Simulation summary

* Cu$_{5}$FeSc$_{6}$O$_{13}$ (P3m1): r2SCAN+U spin-spiral energy gain over the lowest collinear state 1.9 meV per magnetic atom, modulation period of the spiral spin structure 5 Å, spin-spiral turn angle between the closest neighbors that turn, measured from collinear alignment 60 deg, spin-spiral rotation angle per unit length 738 ° per nm
* Zn3CoO4 (Pmc21): r2SCAN+U spin-spiral energy gain over the lowest collinear state 0.0 meV per magnetic atom, share of the cost of twisting the spins removed by exchange frustration 10 %, spin-spiral turn angle between the closest neighbors that turn, measured from collinear alignment 0.00 deg, spin-spiral rotation angle per unit length 0 ° per nm
* Gd$_{3}$Y$_{13}$O$_{24}$ (P1): DFT (r2SCAN) spin-spiral energy gain over the lowest collinear state 0.0 meV per magnetic atom, spin-spiral turn angle between the closest neighbors that turn, measured from collinear alignment 0.00 deg, spin-spiral rotation angle per unit length 0 ° per nm
* Cr$_{3}$Ti$_{2}$S$_{6}$ (R-3): DFT (r2SCAN) spin-spiral energy gain over the lowest collinear state 0.0 meV per magnetic atom, spin-spiral rotation angle per unit length 0 ° per nm, spin-spiral turn angle between the closest neighbors that turn, measured from collinear alignment 0.00 deg, share of the cost of twisting the spins removed by exchange frustration 20 %
* NiMn$_{2}$WO$_{6}$ (R3): r2SCAN+U spin-spiral energy gain over the lowest collinear state 0.5 meV per magnetic atom
* Na$_{9}$Fe$_{4}$Mo$_{5}$O$_{24}$(PO$_{4}$) (R3m): r2SCAN+U spin-spiral energy gain over the lowest collinear state 15.3 meV per magnetic atom, spin-spiral rotation angle per unit length 368 ° per nm
* Ba$_{2}$Mn$_{2}$F$_{11}$ (P3$_{2}$): r2SCAN+U spin-spiral energy gain over the lowest collinear state 0.0 meV per magnetic atom, share of the cost of twisting the spins removed by exchange frustration 0.00 %, spin-spiral turn angle between the closest neighbors that turn, measured from collinear alignment 0.00 deg, spin-spiral rotation angle per unit length 0 ° per nm
* MnCrBO$_{4}$ (Pnma): r2SCAN+U spin-spiral energy gain over the lowest collinear state 0.0 meV per magnetic atom, spin-spiral rotation angle per unit length 0 ° per nm, spin-spiral turn angle between the closest neighbors that turn, measured from collinear alignment 0.00 deg